DFT results

| crystal | symmetry | case | theory | mean distance to the nearest neighbour [Å] | distance between the film's outermost nuclei [Å] | shortest distance between two atoms [Å] |
|---|---|---|---|---|---|---|
| rhombohedral Y2SiSe(11-20) | R-3m | 10.1 Å film | r2SCAN | 2.839 | 8.498 | 2.736 |